Calculated properties

crystal & symmetry & functional & result & lab value \\
\hline
BeNH & #31 & r2SCAN+rVV10 & density 1.62 g/cm³; energy above competing phases 85 meV/atom; cohesive energy 4.50 eV/atom & - \\
NH4In4I5 & #81 & r²SCAN & density 4.71 g/cm³; energy above competing phases 35 meV/atom; cohesive energy 2.63 eV/atom & - \\
TlIn2Se4 & Fd-3m & r²SCAN & density 6.14 g/cm³; energy above competing phases 85 meV/atom; cohesive energy 2.98 eV/atom; states at Fermi level 0.26 per eV per atom & - \\
CrRbN2 & #227 & r²SCAN & density 4.13 g/cm³; energy above competing phases -57 meV/atom; cohesive energy 4.02 eV/atom; states at Fermi level 0.30 per eV per atom & - \\
LiSiC & #164 & HSE06 & density 2.11 g/cm³; energy above competing phases 138 meV/atom & - \\
NiLiO2 & #59 & r2SCAN+U & density 4.85 g/cm³; energy above competing phases 8 meV/atom & NiLiO2 (rhombohedral CsCl2I type, R-3m): density 4.81 g/cm³ \\
Al2Au2Sr3O5 & #199 & r²SCAN & density 6.12 g/cm³; energy above competing phases 85 meV/atom; cohesive energy 5.36 eV/atom & - \\
Zr2CS MAX phase & #194 & r²SCAN & density 6.06 g/cm³; energy above competing phases -55 meV/atom; cohesive energy 7.03 eV/atom; states at Fermi level 0.17 per eV per atom & density 6.2 g/cm³ (theoretical density from lattice parameters) \\